Computed values

- bare Cu(111), inhibitor layer of butylamine (bound by BuNH2 → C4H10N* + ½ H2), 1.48 nm² cell: r2SCAN+rVV10 (remark: this method missed its lab check on layers' densities and losses) reaction energy per newly adsorbed molecule as the surface density rises from 0 to 0.7 molecules/nm² -0.40 eV, reaction energy per newly adsorbed molecule as the surface density rises from 0.7 to 1.3 molecules/nm² -0.44 eV, reaction energy per newly adsorbed molecule as the surface density rises from 1.3 to 2 molecules/nm² -0.54 eV, reaction energy per newly adsorbed molecule as the surface density rises from 2 to 2.7 molecules/nm² -0.46 eV, reaction energy per newly adsorbed molecule as the surface density rises from 2.7 to 3.4 molecules/nm² -0.39 eV, reaction energy per newly adsorbed molecule as the surface density rises from 3.4 to 4 molecules/nm² -0.48 eV
- unmodified ruthenium (0001), ordered monolayer of the alcohol C12H26O (R-OH → RO* + ½ H2, R = dodecyl): optB88-vdW on rev-vdW-DF2 geometries (remark: not checked against measurements; a small difference, which magnifies errors) ΔE per added molecule (3.97 → 4.54 molecules/nm², ΔE < 0 favorable) -2.1 eV, ΔE per added molecule (4.54 → 5.29 molecules/nm², ΔE < 0 favorable) -1.6 eV
- bare W(110) slab, inhibitor layer of hexafluoroacetylacetone (enol) (bound by Hhfac → C5HO2F6* + ½ H2), in-plane cell area 1.48 nm²: optB88-vdW//r2SCAN+rVV10 (remark: r2SCAN+rVV10 missed its lab check on layers' densities and losses) reaction energy per newly adsorbed molecule as the surface density rises from 0 to 0.7 molecules/nm² -3.68 eV, reaction energy per newly adsorbed molecule as the surface density rises from 0.7 to 1.3 molecules/nm² -3.97 eV, reaction energy per newly adsorbed molecule as the surface density rises from 1.3 to 2 molecules/nm² -3.84 eV, reaction energy per newly adsorbed molecule as the surface density rises from 2 to 2.7 molecules/nm² -1.89 eV
- methylated amorphous SiO2 (a model of SiOCH), with 2.8 Si-CH3 and 1.4 OH per nm², inhibitor layer of pivalic acid (bound by tBuCOOH + OH* → C5H9O2* + H2O), 1.45 nm² cell: optB88-vdW//r2SCAN+rVV10 (remark: r2SCAN+rVV10 missed its lab check on layers' densities and losses; another form might fill its gaps; one patch of a glass that a learned potential made; the slab may have a lower form; this layer may not form) reaction energy per newly adsorbed molecule as the surface density rises from 0 to 0.7 molecules/nm² -0.24 eV, reaction energy per newly adsorbed molecule as the surface density rises from 0.7 to 1.4 molecules/nm² 0.36 eV
- bare (111) surface of Cu$_{2}$O, ordered monolayer of the alcohol C12H26O (R-OH → RO* + H*, R = dodecyl, H* on a surface anion): BEEF-vdW on rev-vdW-DF2 geometries (remark: not checked against measurements; a non-stoichiometric surface may be more stable; a small difference, which magnifies errors; at one density or more, not every molecule is bonded to the surface; at one density or more, protons moved, so the layer isn't quite the equation's product; at one density or more, includes a rearrangement of the surface) ΔE per added molecule (3.23 → 4.84 molecules/nm², ΔE < 0 favorable) -1.0 eV
- bare TiN(100) slab, inhibitor layer of diethyl sulfide (bound by Et2S → C2H5S* + C2H5*), in-plane cell area 1.78 nm²: r2SCAN+rVV10 (remark: this method missed its lab check on layers' densities and losses; its electronic state is in doubt) reaction energy per newly adsorbed molecule as the surface density rises from 2.2 to 2.8 molecules/nm² -0.38 eV
- amorphous HfO$_{2}$ surface with an OH density of 6.7 nm⁻², inhibitor layer of (diethylamino)trimethylsilane (bound by SiMe3(NEt2) + H* → SiC3H9* + C4H11N), in-plane cell area 1.19 nm²: optB88-vdW//r2SCAN+rVV10 (remark: r2SCAN+rVV10 missed its lab check on layers' densities and losses; one patch of a glass that a learned potential made) reaction energy per newly adsorbed molecule as the surface density rises from 0 to 0.8 molecules/nm² -1.03 eV, reaction energy per newly adsorbed molecule as the surface density rises from 0.8 to 1.7 molecules/nm² -1.15 eV, reaction energy per newly adsorbed molecule as the surface density rises from 1.7 to 2.5 molecules/nm² -0.85 eV, reaction energy per newly adsorbed molecule as the surface density rises from 2.5 to 3.3 molecules/nm² -0.61 eV
- unmodified cobalt (0001), ordered monolayer of the sulfonic acid C4H10O3S (R-SO3H → RSO3* + ½ H2, R = butyl): r2SCAN+rVV10 on rev-vdW-DF2 geometries (remark: not checked against measurements; a small difference, which magnifies errors) ΔE per added molecule (3.17 → 3.81 molecules/nm², ΔE < 0 favorable) -1.0 eV, ΔE per added molecule (3.81 → 4.76 molecules/nm², ΔE < 0 favorable) -2.0 eV
- bare (101)-oriented anatase TiO$_{2}$ substrate, ordered monolayer of the thiol C10H5F17S (R-SH → RS* + H*, R = 1H,1H,2H,2H-perfluorodecyl, H* on a surface anion): rev-vdW-DF2 (remark: not checked against measurements; a small difference, which magnifies errors; at one density or more, protons moved, so the layer isn't quite the equation's product) ΔE per added molecule (2.07 → 2.58 molecules/nm², ΔE < 0 favorable) -1.7 eV, ΔE per added molecule (2.58 → 3.45 molecules/nm², ΔE < 0 favorable) -1.1 eV
- bare Pt(111), inhibitor layer of bis(dimethylamino)dimethylsilane (bound by SiMe2(NMe2)2 → SiC6H17N2* + ½ H2), 1.67 nm² cell: r2SCAN+rVV10 (remark: this method missed its lab check on layers' densities and losses; another form might fill its gaps) reaction energy per newly adsorbed molecule as the surface density rises from 0.6 to 1.2 molecules/nm² -1.44 eV, reaction energy per newly adsorbed molecule as the surface density rises from 1.2 to 1.8 molecules/nm² -0.65 eV
- bare Mo(110) slab, inhibitor layer of butanal (bound by butanal → C4H7O* + ½ H2), in-plane cell area 1.54 nm²: RPBE//r2SCAN+rVV10 (remark: r2SCAN+rVV10 missed its lab check on layers' densities and losses) reaction energy per newly adsorbed molecule as the surface density rises from 0 to 0.7 molecules/nm² -0.83 eV, reaction energy per newly adsorbed molecule as the surface density rises from 0.7 to 1.3 molecules/nm² -0.77 eV, reaction energy per newly adsorbed molecule as the surface density rises from 1.3 to 2 molecules/nm² -0.81 eV, reaction energy per newly adsorbed molecule as the surface density rises from 2 to 2.6 molecules/nm² -0.69 eV, reaction energy per newly adsorbed molecule as the surface density rises from 2.6 to 3.9 molecules/nm² 0.47 eV, reaction energy per newly adsorbed molecule as the surface density rises from 3.9 to 4.6 molecules/nm² 0.20 eV
- bare Au(111), ordered monolayer of the thiol C18H38S (R-SH → RS* + ½ H2, R = octadecyl): optB88-vdW on rev-vdW-DF2 geometries (remark: not checked against measurements; without the metal adatoms that real thiolates bind; without the herringbone reconstruction; a small difference, which magnifies errors) ΔE per added molecule (3.92 → 4.58 molecules/nm², ΔE < 0 favorable) -2.8 eV, ΔE per added molecule (4.58 → 5.49 molecules/nm², ΔE < 0 favorable) -1.8 eV
- amorphous Al2O3 with 7.2 OH per nm², inhibitor layer of imidazole (bound by imidazole → imidazole*), 1.11 nm² cell: HSE06-D3(BJ)//r2SCAN+rVV10 (remark: r2SCAN+rVV10 missed its lab check on layers' densities and losses; one patch of a glass that a learned potential made; the slab has a lower form) reaction energy per newly adsorbed molecule as the surface density rises from 0 to 0.9 molecules/nm² -1.52 eV
- 4H-SiC(0001), with one OH on each top Si atom, ordered monolayer of the silanetriol C12H28O3Si (O-H* + R-Si(OH)3 → O-Si(OH)2R* + H2O, R = dodecyl): r2SCAN+rVV10 on rev-vdW-DF2 geometries (remark: not checked against measurements; on the hexagonally stacked one of this polytype's two terraces; the silanes aren't cross-linked; a small difference, which magnifies errors) ΔE per added molecule (3.49 → 4.07 molecules/nm², ΔE < 0 favorable) -1.8 eV, ΔE per added molecule (4.07 → 4.88 molecules/nm², ΔE < 0 favorable) 2.0 eV
- hydroxylated m-ZrO$_{2}$(-111), bridging OH coverage 4.5 nm⁻², inhibitor layer of ethanol (bound by EtOH + OH* → C2H5O* + H2O), in-plane cell area 1.33 nm²: r2SCAN+rVV10 (remark: this method missed its lab check on layers' densities and losses) reaction energy per newly adsorbed molecule as the surface density rises from 0 to 0.8 molecules/nm² -0.20 eV, reaction energy per newly adsorbed molecule as the surface density rises from 0.8 to 1.5 molecules/nm² -0.20 eV, reaction energy per newly adsorbed molecule as the surface density rises from 1.5 to 2.3 molecules/nm² -0.16 eV, reaction energy per newly adsorbed molecule as the surface density rises from 2.3 to 3 molecules/nm² -0.23 eV, reaction energy per newly adsorbed molecule as the surface density rises from 3 to 3.8 molecules/nm² -0.15 eV, reaction energy per newly adsorbed molecule as the surface density rises from 3.8 to 4.5 molecules/nm² -0.15 eV
- amorphous Si2N2O with 1.7 NH2, 3.4 OH and 3.4 NH per nm², inhibitor layer of butanethiol (bound by BuSH + NH2* → C4H9S* + NH3), 1.18 nm² cell: optB88-vdW//r2SCAN+rVV10 (remark: r2SCAN+rVV10 missed its lab check on layers' densities and losses; one patch of a glass that a learned potential made; the slab has a lower form; this layer may not form) reaction energy per newly adsorbed molecule as the surface density rises from 0 to 0.8 molecules/nm² -0.48 eV